* InKCs2F6 [No. 225], on the lattice of Cs2KNiF6: PBEsol calculated bandgap energy 6.04 eV
* Co3ZrTi2 [No. 123]: PBEsol+SOC calculated bandgap energy 0.00 eV
* TiHf2O5 [No. 36]: r2SCAN+D3(BJ) calculated bandgap energy 0.46 eV
* InMg2NaSe4 [No. 40]: r2SCANh calculated bandgap energy 2.10 eV